Computed values

formula; space group; case; theory; density of electronic states g(E) within roughly 0.4 eV on either side of the Fermi level [states/eV per atom]; total energy per atom referenced to zero strain [meV/atom]; half-trace of the in-plane stress tensor (compression negative) [GPa]
Sn3Si3C4Ge2; Cm, no. 8; biaxially strained by -0.8% in the (001) plane; r²SCAN; 0.120; 1.764; -1.938